First-principles data

Crystal  Symmetry  Theory  Largest ωLO among the polar modes [cm⁻¹]
monoclinic GaSbTe₃  P2₁/m  r²SCAN and r²SCAN+rVV10  242
monoclinic Ni₃(PO₄)₂·8H₂O  C2/m  r²SCAN+U+rVV10 and HSE06  3528
trigonal Sr₂LaF₇  P3m1  r2SCAN  447
monoclinic KNd₂NbO₆  C2/m  r2SCAN  843
BiGaS3  Ama2  r²SCAN and r²SCAN+rVV10  399
tetragonal BaSrAg₂Se₂F₂  P4mm  r2SCAN  351
cubic PbZr₃O₄F₆  Fm3̄m  r2SCAN  644
LiLa(CN2)2  P21/m  r2SCAN  2201
rhombohedral Bi₂CoAlO₆  R3  r²SCAN+U  719
trigonal cesium hexachlorouranate(IV) (Cs₂UCl₆)  P3̄m1  r²SCAN+U and HSE06  294
rhombohedral praseodymium aluminate (PrAlO₃)  R3̄c  r2SCAN  741
β-NaCaAlF₆  -  r2SCAN  675